Computed values

Al0.375Ga0.625As0.5625Sb0.4375/GaAs0.75Sb0.25 on InP(001)
functional: HSE06 with spin–orbit coupling
electron barrier from the first layer into the second: -0.485 eV
hole barrier from the first layer into the second: -0.131 eV
theoretical first layer's gap: 1.216 eV
theoretical second layer's gap: 0.600 eV

InAs/In₀.₆₈₇₅Ga₀.₃₁₂₅As₀.₆₈₇₅P₀.₃₁₂₅ interface, coherently strained to (001)-oriented In₀.₈₁₂₅Al₀.₁₈₇₅As
functional: HSE06 with spin–orbit coupling
electron barrier from the first layer into the second: 0.178 eV
hole barrier from the first layer into the second: 0.080 eV
theoretical first layer's gap: 0.313 eV
theoretical second layer's gap: 0.571 eV

Al0.125Ga0.875Sb/GaSb on InAs(001)
functional: HSE06 with spin–orbit coupling
electron barrier from the first layer into the second: -0.070 eV
hole barrier from the first layer into the second: -0.053 eV
theoretical first layer's gap: 0.733 eV
theoretical second layer's gap: 0.610 eV

PbSnO₃/KNb₀.₂₅Ta₀.₇₅O₃ interface, coherently strained to (001)-oriented NdScO₃
functional: a dielectric-dependent hybrid with spin–orbit coupling
remark: this method failed a lab check: barrier for electrons
electron barrier from the first layer into the second: -0.228 eV